First-principles data

compound; space group; system; method; remark; result; experiment
CsH3Mg; R-3m; -; HSE06; -; "calculated widest gap near the Fermi level 3.684 eV; calculated gap between filled and empty levels 3.684 eV"; -
La3NiAlS7; P63; Au substituting for Ni, 1 in 4; PBEsol; "not the ground state; doubtful"; calculated widest gap near the Fermi level 0.676 eV; -
Sb4SeTe5; -; neutral vacant Te site (site 2 of 3) in a sheet, 20 atoms per supercell; HSE06@PBE; -; "calculated widest gap near the Fermi level 0.421 eV; calculated gap between filled and empty levels 0.421 eV"; -
wurtzite-stannite copper cadmium germanium sulfide; -; -; PBEsol; -; "calculated widest gap near the Fermi level 0.430 eV; calculated gap between filled and empty levels 0.430 eV"; band gap = 2.0 eV (wurtz-stannite, 300 K, average or recommended value)
BrClSr; P4/nmm; neutral vacant Cl site, 24 atoms per supercell; PBEsol; -; "calculated widest gap near the Fermi level 2.979 eV; calculated gap between filled and empty levels 0.420 eV"; -
GaAl6As7; R3; neutral Al vacancy (site 1 of 2), 56-atom cell; PBEsol; doubtful: the moment doesn't fit the electron count, so bands are partly filled on this k-mesh; "calculated widest gap near the Fermi level 1.105 eV; calculated gap between filled and empty levels 0.000 eV"; -
CdGaSbTe; R3m; Sn incorporated on the Ga sublattice, site fraction 1/7; HSE06; -; "calculated widest gap near the Fermi level 0.328 eV; calculated gap between filled and empty levels 0.000 eV"; -
TiGaF5; C2/c; -; DD-PBE0; -; "calculated widest gap near the Fermi level 4.021 eV; calculated gap between filled and empty levels 4.021 eV"; -
CuTa2O6; Imm2; Co substituting for Cu, 1 in 4; r²SCAN; -; "calculated widest gap near the Fermi level 1.096 eV; calculated gap between filled and empty levels 0.343 eV"; undoped CuTa2O6 (phase not stated): band gap = 2.4 eV
dialuminum trisulfide; R-3; neutral vacant Al site (site 2 of 3), 70 atoms per supercell; r2SCAN+D3(BJ)-ATM; -; "calculated widest gap near the Fermi level 2.643 eV; calculated gap between filled and empty levels 0.000 eV"; undoped Al2S3 (wurtzite): band gap = 4.1 eV (298 K)
15R-carborundum; -; Mg incorporated on the Si sublattice (site 4 of 5), site fraction 1/35; HSE06; -; "calculated widest gap near the Fermi level 1.824 eV; calculated gap between filled and empty levels 0.000 eV; net spin moment of the cell 2 μB; largest spin moment on one atom 0.296 μB"; undoped SiC (15R, R3m): band gap = 3.02 eV (0 K)
Cd3S2Te; Cm; neutral S vacancy (site 1 of 4), 36-atom cell; HISS; -; "calculated widest gap near the Fermi level 2.191 eV; calculated gap between filled and empty levels 2.191 eV"; -
Al2BeN4Si; I-42m; Sn incorporated on the Al sublattice, site fraction 1/16; LDA; -; "calculated widest gap near the Fermi level 3.312 eV; calculated gap between filled and empty levels 0.000 eV"; -
Ca2LuO6Sb; R-3; neutral vacant O site, 40 atoms per supercell; HSE06; -; "calculated widest gap near the Fermi level 3.751 eV; calculated gap between filled and empty levels 3.751 eV"; -
dicalcium stannate; Imma; -; DD-PBE0; -; "calculated widest gap near the Fermi level 4.888 eV; calculated gap between filled and empty levels 4.888 eV"; Ca2SnO4 (Pbam): band gap = 5.05 eV
geikielite (magnesium titanium trioxide); R-3; Sn incorporated on the Mg sublattice, site fraction 1/8; HISS; -; "calculated widest gap near the Fermi level 3.466 eV; calculated gap between filled and empty levels 2.579 eV"; undoped MgTiO3 (geikielite, R-3): band gap = 3.7 eV